Crystal, Symmetry, System, measured, Method, Remark, Result
Ca2ZnN2, I4/mmm, "Cu substituting for Zn, 1 in 5", -, MACE-MPA-0 (machine-learned potential), -, substitution energy 0.54 eV
Ba2Ag2SeTeF2, P4mm, "Bi substituting for Se, 1 in 4", -, DFT (r2SCAN), doubtful, net spin moment of the cell 0.333 μB; largest spin moment on one atom 0.080 μB
AuPSr, "Pmmm, orthorhombic", -, -, hybrid DFT (HSE06), doubtful: it includes the strain energy of another functional's geometry, energy of formation -0.85 eV/atom
Br4CaTl2, "C2/m, monoclinic", "(001) slab, 15.8 Å thick film", -, hybrid DFT (HSE06), -, surface energy 0.05 J/m2
CuNb2, "I4/mcm, tetragonal", "(100) slab, 12.5 Å thick film", -, r2SCAN+SOC, -, surface energy 2.37 J/m2
ordered In0.4Ga0.6As0.6Sb0.4, "Cm, monoclinic", "(010) slab, 8.5 Å thick film", -, hybrid DFT (HSE06), -, electron affinity 3.62 eV
Mg2RhZr, "F-43m, cubic", "In_Mg defect (next to 4 Mg and 4 Zr), 1 out of 16", -, optB88-vdW, -, density of states within about 0.4 eV of the Fermi level 0.791 states/eV per atom
Au3In, "Pm-3m, cubic", "neutral In_Au defect, 32 atoms/cell", -, DFT-PBEsol, doubtful, density of states within about 0.4 eV of the Fermi level 0.340 states/eV per atom
Pt7Si2Zr, "I4/mmm, tetragonal", "(100) slab, 6.0 Å thick film", -, DFT (r2SCAN), -, surface energy 2.06 J/m2
TiCo, Pm-3m, "Ir substituting for Co, 1 in 16", -, DFT (r2SCAN), -, density of states within about 0.4 eV of the Fermi level 0.650 states/eV per atom; spin polarisation near the Fermi level 63.06 %; net spin moment of the cell 13.9 μB; largest spin moment on one atom 1.340 μB
ordered GaP0.5As0.5, -, "(110) surface slab, ≈10 Å thick, As → N substitution at the outermost As sites", -, hybrid DFT (HSE06), "doubtful: the cells may differ in a second way, such as a distortion that only some of them made, so their differences needn't come from the stated change", calculated smallest direct gap 0.847 eV
Mg2FeCo3, R-3m, "neutral Co-on-Fe antisite, 24-atom cell", -, r2SCAN+rVV10, -, density of states within about 0.4 eV of the Fermi level 0.633 states/eV per atom; spin polarisation near the Fermi level -50.22 %; net spin moment of the cell 28.27 μB; largest spin moment on one atom 2.840 μB
D024 Pt3Zr, "P63/mmc, hexagonal", "Ta_Zr defect (site 2 of 2), 1 out of 8", -, DFT (r2SCAN), -, density of states within about 0.4 eV of the Fermi level 0.236 states/eV per atom
Ru5Rh, R32, "(10-10) surface, 4.0 Å film", -, hybrid DFT (HSE06), -, density of states within about 0.2 eV of the Fermi level 0.849 states/eV per atom
BeCdSSe, "P3m1, trigonal", "neutral S_i defect, 36-atom simulation cell, with respect to the elemental phases", -, MS-PBEl, doubtful: it includes the strain energy of another functional's geometry, defect formation energy 0.28 eV
SrCrO4, I41/a, -, -, MACE-MPA-0 (machine-learned potential), -, shear modulus (Hill average) 28.28 GPa; Young's modulus (Hill average) 74.17 GPa; elastic constant C11 100.6 GPa; elastic constant C12 48.05 GPa; elastic constant C13 45.83 GPa; elastic constant C33 109.4 GPa
Be3CdTe4, "I-42m, tetragonal", -, -, PET-MAD-S 1.6 (machine-learned potential), -, shear modulus (Hill average) 29.20 GPa; Young's modulus (Hill average) 73.52 GPa; elastic constant C11 78.75 GPa; elastic constant C12 37.69 GPa; elastic constant C13 37.60 GPa; elastic constant C33 74.63 GPa
Sc4ZnZr, "P4/mmm, tetragonal", "Ag_Zn defect, 1 out of 4", -, DFT (r2SCAN), -, density of states within about 0.4 eV of the Fermi level 1.251 states/eV per atom
As2LaRhRu, "I-4m2, tetragonal", "neutral V_Rh defect, 25-atom simulation cell, with respect to the elemental phases", -, r2SCAN+D3(BJ), -, defect formation energy 0.93 eV
AsCuKRb, "Ama2, orthorhombic", -, -, DFT (LDA), -, mean electron mass 0.26 m_e
AlCoCu6, "R-3m, rhombohedral", "(11-20) slab, 4.0 Å thick film", -, DFT (r2SCAN), -, surface energy 1.64 J/m2
BaO6W2, "C2/m, monoclinic", -, -, DFT (r2SCAN), -, energy of formation -2.56 eV/atom
hafnium dioxide (HfO2), "C2/m, monoclinic", "(010) slab, 11.8 Å thick film", HfO2 (phase not stated): electron affinity 2.5 eV, DFT (LDA), -, electron affinity 3.09 eV
HgZnSSe, P2221, "(110) surface, 12.2 Å film", -, DFT (r2SCAN), -, electron affinity 4.45 eV
trirutile-type nickel tantalate, -, "Ag_Ta defect, 25% Ag doping", -, DD-RSH-CAM, doubtful, calculated widest gap near the Fermi level 1.421 eV
Hf2NiP, P21/m, "(010) surface, 7.1 Å film", -, DFT-PBEsol, -, surface energy 2.41 J/m2
AuSb3Se3, "P21/m, monoclinic", "Bi_Sb defect (next to 2 Au and 3 Se), 1 out of 12", -, DFT (r2SCAN), -, lattice constant a 8.198 Å; lattice constant b 3.994 Å; lattice constant c 11.48 Å; mean distance from the doped site to its 5 nearest neighbours 2.884 Å; change in volume per atom 0.795 %
Cr5Fe3, Cmmm, "(010) surface, 3.9 Å film", -, EV93, "doubtful: the cells may be in different spin or electronic states, so their differences needn't come from the stated change", density of states within about 0.2 eV of the Fermi level 1.086 states/eV per atom; spin polarisation near the Fermi level -24.23 %; largest spin moment on one atom 2.663 μB
Eu2O2S, P-3m1, "neutral S vacancy, 30-atom cell", -, hybrid DFT (HSE06), -, net spin moment of the cell 74 μB; largest spin moment on one atom 6.139 μB
Al2Ca3Si2, "C2/m, monoclinic", "In_Al defect, 1 out of 10", -, r2SCAN+D3(BJ)-ATM, -, density of states within about 0.4 eV of the Fermi level 0.278 states/eV per atom
Ru4RhPt3, P4mm, "(110) surface, 7.6 Å film", -, DFT (LDA), -, work function 5.32 eV
InRhZnZr, "F-43m, cubic", "(110) slab, 6.9 Å thick film", -, hybrid DFT (HSE06), doubtful: it includes the strain energy of another functional's geometry, surface energy 1.42 J/m2